Simulation summary

Formula & Symmetry & Functional & Result \\
\hline
PdCs2F6 & Fm-3m & PBEsol & m_e* 3.13 m_e \\
AlIn2N2As & P3m1 & PBEsol & average DOS within approximately ±0.4 eV of the Fermi level 0.272 states/eV per atom \\